First-principles data

We ran DD-RSH-CAM on C(Se) in cristobalite-like germanium diselenide (I4̄2d) and found that its nearest-neighbor C-Se distance (charge state 0) is 1.81 Å, its off-centre displacement of the C atom at charge 0 is 0.61 Å, its nearest-neighbor C-Se distance (charge state -1) is 1.87 Å, its off-centre displacement of the C atom at charge -1 is 1.12 Å, its nearest-neighbor C-Se distance (charge state -2) is 1.87 Å and its off-centre displacement of the C atom at charge -2 is 0.86 Å. When C(Mo) in 2H-molybdenum diselenide (P6₃/mmc) is calculated with DD-RSH-CAM, the nearest-neighbor C-Se distance (charge state -2) is 1.97 Å and the off-centre displacement of the C atom at charge -2 is 0.82 Å.